| Formula | Space group | Case | Functional | Result |
|---|---|---|---|---|
| Cd5Se4Te | R3m, No. 160 | - | Stillinger-Weber (force field) | lowest optical-branch frequency at the BZ center (negative for an imaginary mode) 36.93 cm-1 |
| Pd2Ir7 | P-62m, No. 189 | at the lattice parameters of Ni7Pd2 | r²SCAN | density of electronic states g(E) within roughly 0.2 eV on either side of the Fermi level 0.944 states/eV per atom; Voigt–Reuss–Hill shear modulus 219.4 GPa; aggregate Young's modulus Y (VRH) 603.3 GPa; C11 1179 GPa; C12 730.6 GPa; C13 519.6 GPa |
| cubic TiPbO3 | Pm-3m, No. 221 | - | LDA | directionally averaged hole effective mass (harmonic mean) 0.427 m₀ |
| V7Ge | Pm-3, No. 200 | - | RPA@r²SCAN | enthalpy of formation -0.2 eV atom⁻¹ |
| cyclododecasulfur (S) | - | (001)-plane biaxial strain: -3% | rev-vdW-DF2 | energy difference ΔE with respect to the unstrained lattice 4.373 meV atom⁻¹; avg. in-plane stress (+ = tension) -0.892 GPa |
| Al10WTi | P312, No. 149 | (0001)-plane biaxial strain: +0.5% | PBEsol | atomic volume 16 Å^3/atom |
| ICl3 | P-1, No. 2 | at 1 GPa | mTASK | directionally averaged hole effective mass (harmonic mean) 2.082 m₀ |
| PbK2Br6 | I4/m, No. 87 | - | HSEsol | computed direct gap Eg,dir 1.723 eV; optical transition energy (median) 7.312 eV |